formula & space group & case & theory & remark & result & experimental value \\
\hline
brookite (TiO$_{2}$)_8 cell with 1 O missing and 2 Al occupying Ti positions & - & energetically preferred among sampled configurations, mechanically free, P1 structure & HSE06 on r²SCAN+rVV10 geometries & not checked against measurements; a lower form of the brookite cell exists; the brookite cell's phonons weren't tested & computed band gap 4.28 eV & - \\
CoSi$_{2}$(110) slab & Fm$\bar{3}$m & - & r²SCAN+rVV10//rev-vdW-DF2 & not checked against measurements & work function 5.06 eV & CoSi2 (Fm-3m): work function 4.55 eV (polycrystal) \\
Ge-doped wurtzite Zn$_{0.67}$Mg$_{0.33}$O with Ge on 2.08% of cation sites and charge-compensating vacancies on 2.08% of cation sites & - & σ = 0, monodomain, single SQS configuration, Zn$_{30}$Mg$_{16}$GeO$_{48}$ & DFT-PBEsol & not checked against measurements & piezoelectric constant e33 1.33 C/m²; piezoelectric constant e31 -0.57 C/m²; piezoelectric constant e15 -0.44 C/m²; piezoelectric constant e31,f of a clamped film -1.32 C/m² & - \\
SiGe (F-43m) at a substitutional P doping level of 8.7×10²⁰ cm⁻³ (Ge-site dopant fraction x = 3.7%) & - & ordered alloy supercell, periodic charge-neutral doping, pristine r2SCAN lattice constants & DFT-r2SCAN & not checked against measurements & mean linear lattice strain if the cell were freed -0.195 %; linear lattice strain per dopant density -2.25 Å³; computed change in the band gap from the dopants' lattice strain alone -0.009 eV & - \\
V_N near the Si$_{2}$N$_{2}$O/Si(001) interface & - & 4.3 Å into the amorphous Si2N2O from interface 1, total charge +1, reaction: among the atoms of the N vacancy + H2, a step that breaks Si-Si and H-H and forms N-Si, Si-H, Si-H and Si-H & DFT-r2SCAN & one path at one site in one model; a more direct path may be much lower; the H2 is bound to the site; only H's modes are counted, with one too many at the saddle; not checked against measurements & zero-point correction to the forward barrier (with hydrogen) -0.012 eV; zero-point correction to the forward barrier (with deuterium) -0.009 eV; zero-point correction to the reverse barrier (with hydrogen) -0.084 eV; zero-point correction to the reverse barrier (with deuterium) -0.060 eV; zero-point correction to the reaction energy (with hydrogen) 0.072 eV; zero-point correction to the reaction energy (with deuterium) 0.051 eV & - \\
4H-SiC(0001) surface with each topmost Si atom terminated by one H & - & gain peak (mostly the Si-H stretch of SiH bonded to three C; the lower in wavenumber of 2 such) in the infrared difference spectrum (after less before, reacting groups only, field normal to the surface, 20 cm-1 line width) of the step Si-H* + HfCl4 → Si-HfCl3* + HCl, supercell cross-section 1.0 nm² & r²SCAN+rVV10 & the product may have lower forms & harmonic wavenumber 2006 cm-1 & - \\
shorted Hf$_{0.5}$Zr$_{0.5}$O$_{2}$-based FeCAP (Pca21 phase, (001) orientation) with Rh(001) electrodes & - & 8 cation layers, ordered alloy, fcc Rh strained to match the film, abrupt interfaces, single domain, polarization referenced to cubic fluorite, layers numbered along the polarization direction & r²SCAN+rVV10 & not checked against measurements; the electrode is strained by up to 6.2%; an electrode reconstructed & density of states at the Fermi level in cation plane 1 0.046 per eV per cation; density of states at the Fermi level in cation plane 2 0.0023 per eV per cation; density of states at the Fermi level in cation plane 3 0.00016 per eV per cation; density of states at the Fermi level in cation plane 4 1.5e-05 per eV per cation; density of states at the Fermi level in cation plane 5 4e-05 per eV per cation; density of states at the Fermi level in cation plane 6 0.00050 per eV per cation & - \\
RuAl & Pm-3m & free-standing 1.9 nm thick (110) film, 9 atomic layers, 300 K, current along [001] & DFT-r2SCAN & not checked against measurements; magnetic here, unlike the bulk, perhaps spuriously; functionals differ widely on its moments & ballistic conductance per width (Fermi level shifted by -0.2 eV) 30.1 G₀/nm; ballistic conductance per width (Fermi level shifted by -0.1 eV) 29.6 G₀/nm; ballistic conductance per width (Fermi level shifted by +0.1 eV) 27.3 G₀/nm; ballistic conductance per width (Fermi level shifted by +0.2 eV) 23.7 G₀/nm & - \\